Relaxed structures from a DFT study of the gas-phase ligand exchange HfH2(CH3O)2 + SiH4 → HfH3(CH3O) + SiH3OCH3

They can include metastable forms and fragments. Learned potentials proposed many of the starting structures.

The products' complex (2 C, 12 H, 1 Hf, 2 O and 1 Si atoms, singlet), relaxed in ωB97X-D3(BJ):
18
pbc="F F F"
Hf 0.219 0.479 0.581
C 2.951 2.007 1.613
H 3.8 1.591 1.045
H 2.904 3.093 1.428
H 3.134 1.843 2.688
O 1.754 1.395 1.225
C -2.639 -0.779 -0.311
H -3.043 -1.8 -0.247
H -3.113 -0.237 -1.142
H -2.828 -0.249 0.632
O -1.216 -0.829 -0.506
H -0.838 1.896 -0.043
H -0.462 -0.292 2.148
Si -0.49 -1.665 -1.803
H 0.072 -0.769 -2.834
H 0.392 -2.767 -1.373
H 1.11 -0.62 -0.693
H -1.705 -2.296 -2.408
